## Ru$_3$Rh(0 1 0) slab (space group Pmmn), 6.5 Å thick film
PBEsol results
remark: doubtful: it includes the strain energy of another functional's geometry
specific surface energy: 2.89 J m-2